First-principles data

* CsSr$_{2}$Cl$_{5}$ [Immm]: r²SCAN+rVV10 effective electron mass in the a direction 0.64 m₀, m$_{e}$* along c 0.84 m₀, b-axis electron effective mass 0.92 m₀
* CsAg$_{2}$Sc$_{3}$Se$_{6}$ [C2/m]: r²SCAN+rVV10 conduction-band effective mass 0.71 m₀